Simulation summary

PBEsol gives RhAsSe [P213] a formation energy of -0.6 eV per atom.
r2SCAN gives Ti3Sn [Pm-3n] a formation energy of -0.3 eV per atom.
r2SCAN predicts that TiCu2 [Cmcm] has a formation energy of -0.1 eV per atom.
PBEsol+D3(BJ) predicts that Ag2Hg4B2Se3S5 [P1] (remark: doubtful: it includes the strain energy of another functional's geometry) has a formation energy of -0.2 eV per atom.